DFT results

We ran GAM on the Sc<sub>2</sub>CoSiGe(0 1 0) surface [C2/m] (d<sub>slab</sub> = 7.9 Å) and found that its E<sub>vac</sub> − E<sub>F</sub> is 3.81 eV.

We ran MS1 on a (0 0 1) slab of VP<sub>4</sub> (vanadium phosphide) [C2/c] (d<sub>slab</sub> = 10.8 Å) and found that its E<sub>vac</sub> − E<sub>F</sub> is 5.03 eV.

We ran v2-sregTM on the Bi<sub>2</sub>AsTe(10-10) surface [R-3m] (d<sub>slab</sub> = 5.2 Å) and found that its E<sub>vac</sub> − E<sub>F</sub> is 4.00 eV.

We ran r²SCAN+rVV10 on the intermetallic La<sub>3</sub>Zn<sub>2</sub>(1 0 1) surface [I4/mmm] (d<sub>slab</sub> = 3.7 Å) and found that its E<sub>vac</sub> − E<sub>F</sub> is 2.81 eV.

When a (1 1 0) slab of MnRhTe (manganese rhodium telluride) [F-43m] (d<sub>slab</sub> = 6.4 Å) is calculated with DFT (PBEsol), the E<sub>vac</sub> − E<sub>F</sub> is 4.42 eV.

We ran r2SCAN meta-GGA on a (11-20) film of intermetallic FePt<sub>2</sub>Au (thickness ~8 Å, Cu replacing the outermost Au atoms) and found that its E<sub>vac</sub> − E<sub>F</sub> is 4.75 eV.

We ran DFT (PBEsol) on a (11-20) slab of TiNb<sub>2</sub>N<sub>3</sub> (titanium niobium nitride) [P-6m2] (d<sub>slab</sub> = 7.3 Å) and found that its E<sub>vac</sub> − E<sub>F</sub> is 4.06 eV.

We ran optPBE-vdW on Co substituting for Ti in a sheet of TiZrTaSe6 (1 in 4) and found that its E<sub>vac</sub> − E<sub>F</sub> is 5.26 eV.

When the (10-10) surface of Y3RuGa3Ge2 [P-62m] (6.0 Å film) is calculated with MS-PBEl, the E<sub>vac</sub> − E<sub>F</sub> is 3.18 eV.

When the (110) surface of MgRuCoSi [F-43m] (12.3 Å film) is calculated with DFT-LDA, the E<sub>vac</sub> − E<sub>F</sub> is 4.51 eV.

When a (110) film of intermetallic RuNi<sub>2</sub>Cu<sub>2</sub>Al<sub>5</sub> (≈8-Å-thick layer with the outermost Al substituted by In, indices in the ordered crystal's lattice basis) is calculated with optB88-vdW, the E<sub>vac</sub> − E<sub>F</sub> is 4.38 eV.

We ran DFT (PBEsol) on As substituting for Te in a sheet of WSTe (1 in 12) (remark: doubtful) and found that its E<sub>vac</sub> − E<sub>F</sub> is 5.18 eV.